Simulation summary

compound	space group	theory	result
monoclinic ordered RhAsTe₀.₇₅S₀.₂₅	#8	MACE-MPA-0 (machine-learned potential)	bulk modulus B_0 116 GPa
cubic Ni₆Cu₂C	#225	PET-OMat-S (machine-learned potential)	heat of formation 0.0 eV atom⁻¹